compound & space group & system & method & d_min(B–N) at the defect [angstrom] & total spin moment m_spin [μ_B] \\
\hline
wurtzite GaN & P63mc & nearest-neighbor Ca_{Ga}–B_{Ga} pair, q = 0, point group Cs & DFT (r2SCAN) & 1.442 & 1 \\